At the r²SCAN level, Lu5Ge3C (P63/mcm, no. 193) shows a states at the Fermi level per eV per atom of its element (Lu 5d) of 0.62, a states at the Fermi level per eV per atom of its element (Lu 4f) of 0.009, a states at the Fermi level per eV per atom of its element (Ge 4s) of 0.009, a states at the Fermi level per eV per atom of its element (Ge 4p) of 0.54 and a states at the Fermi level per eV per atom of its element (C 2p) of 0.66.
At the r²SCAN level, Al5Ag3Ba2 (Ibam, no. 72) shows a bulk modulus of 56 GPa.
According to r²SCAN, YScIr2 (Cmmm) has a states at the Fermi level of 0.31 per eV per atom.
According to r²SCAN, Rh5MgSc6 (Immm, no. 71) has a reflectance (450 nm) of 34 %, a reflectance (550 nm) of 41 %, a reflectance (633 nm) of 49 % and a reflectance (650 nm) of 51 %.